Compound	Method	Remark	log10 of the doping limit in cm⁻³
solid solution of 10 mol% ZnSe in ZnTe, Li-doped at a level of 10^20.6 cm⁻³, after growth at 1000 °C with anion share 1	r²SCAN	in holes, at the solubility limit	20.49